Calculated properties

hydroxylated (0001) surface of α-quartz SiO2 with 9.7 geminal Si-OH groups per nm², etch step (*O)2SiCl2 + HCl(g) + H2O(g) → (*O)SiCl3 + *OH + H2O(g) (HCl breaking the Si-O back bond, with H2O as the proton's relay), cell area 1.44 nm² by r²SCAN+rVV10 => zero-point correction to the transition-state energy (relative to the separated reactants) 0.17 eV, zero-point correction to the reaction energy (from the separated reactants to the separated products) 0.12 eV
unpassivated Cu(100) surface, reaction CoCp(CO)2 → Co(C5H5)(CO)* + CO* (dissociative adsorption), 1.01 nm² supercell by r²SCAN+rVV10 (remark: a structure isn't fully relaxed) => zero-point correction to the transition-state energy (relative to the separated reactants) -0.07 eV
bare (1-102) surface of α-Al2O3, etch step PF3(g) → F (on 1 Al) + PF2 (on 2 Al and 1 O) (PF3 breaking its P-F bond), cell area 1.22 nm² by r²SCAN+rVV10 (remark: the saddle covers only a later part of the step) => zero-point correction to the transition-state energy (relative to the separated reactants) 0.01 eV
GeS2 (amorphous), reaction S-S + NH3 → S-NH2 + H-S of one molecule with one S-S bond, one bond chosen as typical (2.06 Å), attacked S coordinated by 1 S and 1 Ge, leaving S by 1 S and 1 Ge, angle to the bond 94° by r²SCAN+rVV10 (remark: a learned potential made the glass; the highest of 2 saddles; includes a lasting rearrangement of the glass) => zero-point correction to the transition-state energy (relative to the free gas and the empty glass) 0.11 eV
Si2N2O (amorphous), reaction Si-N + CH3OH → Si-OCH3 + H-N of one molecule with one Si-N bond, one representative scissile bond of 1.69 Å making angles of 90° and 156° at N, first shells: 1 O and 3 N around the attacked Si, 3 Si around the leaving N by r²SCAN+rVV10 (remark: a learned potential made the glass; the attacked bond doesn't fully break) => zero-point correction to the transition-state energy (relative to the free gas and the empty glass) 0.05 eV
a-SiOₓ (x = 1.75, Si40O70 model), reaction Si-Si + HBr → Si-Br + H-Si of one molecule with one Si-Si bond, single site chosen for a low-energy TS: bond length 2.37 Å, Si under attack bound to 3 O and 1 Si, departing Si bound to 3 O and 1 Si with angles of 107°, 110° and 112° to that bond by r²SCAN+rVV10 (remark: the glass is a bond-switching model; other bonds change too) => zero-point correction to the transition-state energy (relative to the free gas and the empty glass) 0.02 eV
WO3 (amorphous), reaction W-O + NH3 → W-NH2 + H-O of one molecule with one W-O bond, single site chosen for a low-energy product: bond length 1.83 Å, W under attack with 6 O neighbors, departing O with 2 W neighbors and a bond angle of 112° by r²SCAN+rVV10 (remark: a learned potential made the glass; other bonds change too; its cells are open ones, with large voids; the attacked bond doesn't fully break) => zero-point correction to the transition-state energy (relative to the free gas and the empty glass) -0.02 eV, zero-point correction to the reaction energy (from the free gas and the empty glass) 0.09 eV
a-SiOₓ (x = 1.5, Si44O66 model), reaction Si-Si + HCl → Si-Cl + H-Si of one molecule with one Si-Si bond, at a 2.33 Å bond chosen as representative, where the Si under attack is bound to 3 O and 1 Si and the departing Si to 1 O and 3 Si, the latter's back bonds at 104°, 108° and 114° to the bond by r²SCAN+rVV10 (remark: the glass is a bond-switching model; other bonds change too) => zero-point correction to the transition-state energy (relative to the free gas and the empty glass) 0.02 eV
amorphous MgSiO3, reaction Si-O + H2 → Si-H + H-O of one molecule with one Si-O bond, at one 1.73 Å bond picked as typical, with the attacked Si bonded to 4 O, and the leaving O to 2 Si and 1 Mg at angles of 94° and 158° to the bond by r²SCAN+rVV10 (remark: a learned potential made the glass; other bonds change too; rough, as the saddle's unstable mode wasn't resolved; a higher saddle may lie on the way) => zero-point correction to the transition-state energy (relative to the free gas and the empty glass) 0.17 eV
Zn2SiO4 (amorphous), reaction Zn-O + HF → Zn-F + H-O of one molecule with one Zn-O bond, at one representative 1.95 Å Zn–O bond, attacked Zn coordinated by 4 O, leaving O by 1 Si and 2 Zn at 109° and 135° to that bond by r²SCAN+rVV10 (remark: a learned potential made the glass; other bonds change too; rough, as the saddle's unstable mode wasn't resolved; the attacked bond doesn't fully break; a higher saddle may lie on the way) => zero-point correction to the transition-state energy (relative to the free gas and the empty glass) 0.09 eV
La2Si2O7 (amorphous), reaction Si-O + CH3OH → Si-OCH3 + H-O of one molecule with one Si-O bond, at one 1.62 Å bond chosen for a low-energy saddle point, where the Si under attack has 4 O neighbours and the leaving O has 1 Si and 2 La, its other bonds lying at 85° and 125° to this one by r²SCAN+rVV10 (remark: a learned potential made the glass; other bonds change too; rough, as the saddle's unstable mode wasn't resolved) => zero-point correction to the transition-state energy (relative to the free gas and the empty glass) 0.07 eV
unpassivated Ti(0001) surface, reaction N2H4 → NHNH2* + H* (dissociative adsorption), 1.19 nm² supercell by r²SCAN+rVV10 (remark: r2SCAN+rVV10's magnetism here may be an artefact) => zero-point correction to the transition-state energy (relative to the separated reactants) -0.11 eV, zero-point correction to the reaction energy (from the separated reactants to the product) -0.10 eV
adsorbate-free Si(001)-2×1 with SB steps in the rebonded configuration, reaction C2H2(g) → C2H2* (addition to dangling bonds; one C atom bonds to each site) at two neighbouring rebonded atoms at a step's foot (bare Si and bare Si), 4.73 nm² supercell by r²SCAN+rVV10 (remark: the saddle may be that of another motion; the steps were kept buckled, though a level form with spins is lower in some methods) => zero-point correction to the transition-state energy (relative to the separated reactants) 0.01 eV
(100)-(2×1) Si0.5Ge0.5 with one Cl on each dimer atom, etch step (*Si)SiCl3 + Cl(g) → *Si• + SiCl4(g) (Cl• breaking the last Si-Si back bond; once the site has reacted with 2 Cl2), initial bond lengths of one Si at the site: Si–Cl 2.05, 2.06 and 2.06 Å, Si–Si 2.46 Å, 1.22 nm² surface cell by r²SCAN+rVV10 (remark: includes the strain of a crowded layer; one random arrangement of the alloy; without the halogen atom's spin-orbit coupling) => zero-point correction to the transition-state energy (relative to the separated reactants) 0.00 eV, zero-point correction to the adsorption energy before reaction 0.01 eV, zero-point correction to the reaction energy (from the separated reactants to the separated products) 0.02 eV
GeSe2 (amorphous), reaction Ge-Se + H2S → Ge-SH + H-Se of one molecule with one Ge-Se bond, at one 2.39 Å bond picked as typical, with the attacked Ge bonded to 4 Se, and the leaving Se to 1 Se and 1 Ge at an angle of 102° to the bond by r²SCAN+rVV10 (remark: a learned potential made the glass; the highest of 3 saddles; includes a lasting rearrangement of the glass) => zero-point correction to the transition-state energy (relative to the free gas and the empty glass) 0.02 eV
clean InN(0001) surface with indium adatoms in a (2×2) arrangement, reaction B(C2H5)3(g) → B(C2H5)2* + C2H5* (dissociative adsorption; B(C2H5)2 goes to the In adatom and C2H5 to the In rest atom) at an adatom and the nearest rest atom (bare In and bare In), 1.30 nm² supercell by r²SCAN+rVV10 => zero-point correction to the transition-state energy (relative to the separated reactants) -0.11 eV, zero-point correction to the reaction energy (from the separated reactants to the product) -0.06 eV